Simulation summary

PtSiO4 in Imma by r2SCAN => net moment 0.00 μB per atom
CuPt-ordered InGaP2 in R3m by DD-RSH-CAM with spin-orbit coupling => calculated band gap 1.52 eV [measured: band gap = 1.85 eV (CuPt-ordered, 298 K, ordered alloy, smallest gap observed)]
BiMoS3 in Amm2 by r2SCAN+rVV10 => volume 21.1 Å³ per atom
TaFe2Rh in P4mm by r2SCAN (remark: the magnetic order is undecided) => net moment 1.32 μB per atom
SrV3NSe4 in P2/m by r2SCAN => density 5.03 g/cm³, energy above competing phases 125 meV/atom, cohesive energy 4.67 eV/atom, states at Fermi level 0.09 per eV per atom
Cu2ZrO4 in I4_1/a by r2SCAN+rVV10 => energy of formation -2.06 eV per atom
BaVSe4 in Pc by r2SCAN => calculated band gap 0.25 eV
Si2Te3 in R-3 by rev-vdW-DF2 => energy of formation -0.02 eV per atom [measured: Si2Te3 (P-31c): formation enthalpy = -18.3 kcal/mol (mass spectrometry of vapour)]